Formula	Symmetry	Theory	Result
Ta3SBr7	Cm	r2SCAN+rVV10	elastic stiffness constant C11 117 GPa; elastic stiffness constant C12 32.0 GPa; elastic stiffness constant C13 10.7 GPa; elastic stiffness constant C22 116 GPa; elastic stiffness constant C23 10.6 GPa; elastic stiffness constant C33 36.0 GPa
BaPd3In5	Cmcm	r2SCAN	mean Bader charge on barium atoms 1.36 e; mean Bader charge on palladium atoms -0.91 e; mean Bader charge on indium atoms 0.27 e
Rh3Pt3Sn2	Pmmm	r2SCAN	enthalpy of formation -0.4 eV/atom
V5Mo4Co	P4/mmm	r2SCAN	V 3d electron count per atom (filled states) 3.9; EF-referenced center of mass of the occupied V 3d partial DOS -1.77 eV; Mo 4d electron count per atom (filled states) 5.4; EF-referenced center of mass of the occupied Mo 4d partial DOS -2.26 eV; Co 3d electron count per atom (filled states) 7.7; EF-referenced center of mass of the occupied Co 3d partial DOS -2.61 eV